Computed values

* BaMgAgGa (R3m), at 1.5 GPa: DFT-r2SCAN cell parameter a 4.683 Å, unit-cell parameter c 17.26 Å, ρ_calc 5.155 g/cm³, average distance from each atom to its closest neighbor 2.877 Å, shortest center-to-vertex distance in the Ag coordination polyhedron 2.734 Å, maximum distance from Ag to its first-shell neighbors 2.875 Å
* CsFeI2Br (C2/m), spins up-up-down: DFT-PBEsol maximum spin magnetic moment on a single atom 3.190 μB, energy difference E − E(ferromagnetic start) -2.905 meV per Fe atom
* CH₄N₂Se (P4̄2₁m): HSE06+D3 (remark: doubtful) directionally averaged hole effective mass (harmonic mean) 2.229 m0
* K₂ZrPoO₆ (Fm3̄m): DFT (LDA) theoretical E_gap 0.3 eV
* La₂CuN₃ (Immm): DFT (LDA) net spin moment 0.0 μ_B/atom
* CoZr₄N₅ (I4/m): MS0 (remark: not the ground state; doubtful: it includes the strain energy of another functional's geometry) enthalpy of formation -1.5 eV/atom
* Co₄NiCu₃ (R3̄m), at 5 GPa: DFT-PBEsol cell parameter a 4.926 Å, unit-cell parameter c 12.07 Å, ρ_calc 9.524 g/cm³, average distance from each atom to its closest neighbor 2.463 Å, shortest center-to-vertex distance in the Co coordination polyhedron 2.463 Å, maximum distance from Co to its first-shell neighbors 2.464 Å
* La₄RhAu₂In (R3̄m): DFT-r2SCAN atomic volume 27 A^3/atom
* BaPbTa₂S₆ (P4/mmm): MACE-MPA-0 (machine-learned potential) atomic volume 23 A^3/atom
* CsCuZnSe₂ (Cmme): evGW0@r2SCAN theoretical E_gap 3.1 eV
* VMn₃Se₆ (R3̄), +0.8% biaxial strain in the (0001) plane: DFT-PBEsol net spin moment 0.9 μ_B/atom
* InGeP (P6₃mc): DFT-PBEsol enthalpy of formation 0.0 eV/atom
* Y₃LuC₃ (Cc): DFT-HSE06 theoretical smallest valence-to-conduction band gap at the same k-point 1.128 eV, directionally averaged hole effective mass (harmonic mean) 0.238 m0
* PtPd₃Ni₄ (I4/mmm), -3% biaxial strain in the (001) plane: EAM (force field) strain energy per atom 10.79 meV per atom, mean in-plane stress (negative in compression) -4.874 GPa
* Fe₂Pt₃Pd₂ (C2/m): DFT-HSE06 net spin moment 1.2 μ_B/atom
* Ta₄SnC₂S (P6̄m2): PET-MAD-S 1.6 (machine-learned potential) single-crystal elastic constant C44 87.62 GPa, Poisson's ratio (Voigt–Reuss–Hill average) 0.311, polycrystalline longitudinal sound velocity 4.618 km/s, shear sound speed (polycrystalline) 2.420 km/s, θ_D from the mean sound velocity 328.9 K
* CdZn7O8 (P3m1), +2% biaxial strain in the (11-20) plane: MACE-MPA-0 (machine-learned potential) atomic volume 13 A^3/atom
* CdSn₄Se₅ (I4/m), +1.5% biaxial strain in the (001) plane: DFT-PBEsol strain energy per atom 4.686 meV per atom, mean in-plane stress (negative in compression) 2.036 GPa
* Mn₈FeCoZn₂ (I4/mmm): DFT-PBEsol (remark: not the ground state; doubtful) atomic volume 11 A^3/atom
* Zr2IrNi3Si4 (P-4m2), +0.5% biaxial strain in the (001) plane: MN15-L electronic density of states near the Fermi level (within about 0.2 eV) 0.365 states/eV per atom
* NbMnFeGa (P4̄3m): MACE-MPA-0 (machine-learned potential) G_Hill 91.63 GPa, VRH Young's modulus 235.8 GPa, single-crystal elastic constant C11 261.5 GPa, single-crystal elastic constant C12 145.5 GPa, single-crystal elastic constant C44 124.5 GPa, Poisson's ratio (Voigt–Reuss–Hill average) 0.287
* As₄N₆O (Pnnm): DFT-r2SCAN electron effective mass 0.34 m0
* Mg₃Y₄Ga (P4/mmm), +4.5% biaxial strain in the (001) plane: DFT-PBEsol electronic density of states near the Fermi level (within about 0.2 eV) 1.069 states/eV per atom, strain energy per atom 15.02 meV per atom, mean in-plane stress (negative in compression) 2.217 GPa
* RbZn₄P₃ (R3̄m): DFT-HSE06 theoretical E_gap 1.1 eV
* AlSH (P-6m2): PET-OMAD-S (machine-learned potential) single-crystal elastic constant C44 5.32 GPa, Poisson's ratio (Voigt–Reuss–Hill average) 0.438
* Sr2NiO2Cl2 (I4/mmm), spins alternating (110) planes: DFT-r2SCAN (remark: doubtful: it includes the strain energy of another functional's geometry) energy with respect to the ferromagnetically initialized state 64.51 meV per Ni atom
* GdPt₃Ge (P4mm): PET-OMat-S (machine-learned potential) B_0 126 GPa
* Mn2Fe3Pt3 (R3m), at 3 GPa: DFT-r2SCAN atomic volume 14 A^3/atom
* Y₄PdAu₂Zn (R3̄m): vdW-DF-cx theoretical E_gap 0.0 eV
* MgCd₂SSe₂ (Imm2): DFT-r2SCAN atomic volume 27 A^3/atom
* Cu3Ti-type Cu₃Sn: MS-PBEl electronic density of states near the Fermi level (within about 0.2 eV) 0.264 states/eV per atom
* D019 Ni₃Sn, +2% uniaxial strain along [0001]: DFT-r2SCAN cell parameter a 5.222 Å, unit-cell parameter c 4.295 Å, ρ_calc 9.652 g/cm³, average distance from each atom to its closest neighbor 2.533 Å, shortest center-to-vertex distance in the Ni coordination polyhedron 2.506 Å, maximum distance from Ni to its first-shell neighbors 2.716 Å; vs lab value: unstrained Ni3Sn (Mg3Cd type (D0_19), low-temperature form, P63/mmc): a = 5.293, c = 4.243 Å (Ni-rich limit of homogeneity range)